parallel bilayer of GaSe-type InS midway between AbbA BccB and AbbA CaaC stacking, stacking written from the bottom layer up, anion sites capitalized
functional: optB86b-vdW
remark: not checked against measurements
stacking energy relative to AbbA BccB: 19.94 meV per unit cell
interlayer distance between facing atomic planes: 3.078 Å